DFT results

[r2SCAN] α-quartz SiO2 in P3221, interstitial Li, charge +1, C2 symmetry, atom: the defect's Li, with 4 O and 2 Si as neighbours: on-site force constant (stiffest axis, with all other atoms held) = 9.48 eV/Å², on-site force constant (middle axis, with all other atoms held) = 3.42 eV/Å², on-site force constant (softest axis, with all other atoms held) = 2.33 eV/Å²
[r2SCAN] 3C-GaP, magnesium-for-gallium substitution next to the hydrogen interstitial (Mg_{Ga}–H_{i}), charge 0, Cs symmetry, atom: the defect's H, with 1 P and 1 Mg as neighbours (remark: the cell may be too small): on-site force constant (stiffest axis, with all other atoms held) = 23.1 eV/Å², on-site force constant (middle axis, with all other atoms held) = 1.15 eV/Å², on-site force constant (softest axis, with all other atoms held) = 0.52 eV/Å², harmonic zero-point energy with H less that with D = 61 meV
[r2SCAN] 4H-SiC, fluorine-for-carbon substitution next to a titanium-for-silicon substitution (F_{C}–Ti_{Si}), 4H polytype, charge 0, C1 but nearly Cs symmetry, atom: the defect's F, with 1 Si and 1 Ti as neighbours: on-site force constant (stiffest axis, with all other atoms held) = 38.0 eV/Å², on-site force constant (middle axis, with all other atoms held) = 3.54 eV/Å², on-site force constant (softest axis, with all other atoms held) = 2.01 eV/Å²
[r2SCAN] 2H-AlN, germanium-for-aluminum substitution next to a nitrogen interstitial (Ge_{Al}–N_{i}), charge +1, Cs symmetry, atom: the defect's N, with 1 N and 3 Al as neighbours: on-site force constant (stiffest axis, with all other atoms held) = 45.6 eV/Å², on-site force constant (middle axis, with all other atoms held) = 25.8 eV/Å², on-site force constant (softest axis, with all other atoms held) = 9.46 eV/Å²
[r2SCAN] wurtzite GaN in P6_3mc, no. 186, lithium-for-gallium substitution next to a manganese-for-gallium substitution (Li_{Ga}–Mn_{Ga}), charge 0, Cs symmetry, atom: the defect's Li, with 4 N as neighbours: on-site force constant (stiffest axis, with all other atoms held) = 6.54 eV/Å², on-site force constant (middle axis, with all other atoms held) = 5.99 eV/Å², on-site force constant (softest axis, with all other atoms held) = 3.74 eV/Å²
[r2SCAN] alpha-quartz GeO2, nitrogen-for-oxygen substitution next to the hydrogen interstitial (N_{O}–H_{i}), charge 0, C1 symmetry, atom: the defect's H, with 1 N as neighbours: on-site force constant (stiffest axis, with all other atoms held) = 40.5 eV/Å², on-site force constant (middle axis, with all other atoms held) = 5.04 eV/Å², on-site force constant (softest axis, with all other atoms held) = 1.21 eV/Å², harmonic zero-point energy with H less that with D = 89 meV
[r2SCAN] HfO2 in Pca21, C on O's site next to Y on Hf's site, charge +1, at a 3-fold site of O, C1 symmetry, atom: the defect's C, with 2 O and 2 Hf as neighbours: on-site force constant (stiffest axis, with all other atoms held) = 34.4 eV/Å², on-site force constant (middle axis, with all other atoms held) = 14.5 eV/Å², on-site force constant (softest axis, with all other atoms held) = 11.6 eV/Å²
[r2SCAN] zinc-blende AlAs in F-43m, C on As's site next to a vacancy of As, charge +2, Cs symmetry, atom: the defect's C, with 4 Al as neighbours (remark: the structure may be metastable in r2SCAN): on-site force constant (stiffest axis, with all other atoms held) = 18.0 eV/Å², on-site force constant (middle axis, with all other atoms held) = 14.5 eV/Å², on-site force constant (softest axis, with all other atoms held) = 12.2 eV/Å²